Computed values

When strontium dithionate (space group R3) is calculated with HSE06, the calculated monolayer bandgap E_g is 7.28 eV.
When SnGaICl4 (space group C2/m) is calculated with r²SCAN+rVV10, the calculated monolayer bandgap E_g is 3.38 eV, the calculated smallest direct gap of the isolated layer is 3.38 eV and the calculated monolayer band gap with spin-orbit coupling is 3.27 eV.
When trirhenium nonachloride (space group R-3m) is calculated with HSE06, the calculated monolayer bandgap E_g is 1.89 eV.
When VO(SeO3)·H2O (space group P-1) is calculated with HSE06, the calculated monolayer bandgap E_g is 3.81 eV.